| crystal | space group | method | second-order elastic constant C11 [GPa] | second-order elastic constant C12 [GPa] | second-order elastic constant C13 [GPa] | second-order elastic constant C33 [GPa] | second-order elastic constant C44 [GPa] |
|---|---|---|---|---|---|---|---|
| IrAgK2H6 | P-3m1 | MACE-MPA-0 (machine-learned potential) | 27.57 | 14.10 | 0.53 | 137.8 | -4.47 |